Simulation summary

Compound & Space group & Case & Theory & Shortest S-Rh distance [Å] & Distance of S from the nearest ideal Rh site (a vacated one) [Å] \\
\hline
Rh & #225 & S trapped at a vacancy, S at a site neighboring 8 Rh & r2SCAN meta-GGA & 2.37 & 0.53 \\